Computed values

- low-density a-InGaZnO₄ (ρ = 5.53 g/cm³), O atom (bonded to 1 In and 2 Ga; 3.21 Å from the defect) at interstitial H (charge +1; as a hydroxyl; nearest metals In at 2.7 Å, In at 2.8 Å, In at 3.0 Å, Ga at 3.2 Å and Ga at 3.3 Å): HSE06 on r2SCAN geometries (remark: such values missed their lab check; a learned potential made the glass; includes a lasting rearrangement of the glass) C_Q(¹⁷O) 5.36 MHz
- a-In–Ga–Zn–O with cation ratio In:Ga:Zn = 3:2:1, O atom (bonded to 3 In and 1 Ga; 2.86 Å from the defect) at an O vacancy holding two H (charge +2; as one H on metal and a hydroxyl; the missing O was bonded to 2 In and 1 Ga; nearest metals In at 2.0 Å, In at 2.1 Å, Ga at 2.8 Å, Ga at 3.0 Å and Ga at 3.4 Å): r²SCAN (remark: such values missed their lab check; a learned potential made the glass) C_Q(¹⁷O) 3.66 MHz, η (EFG) 0.29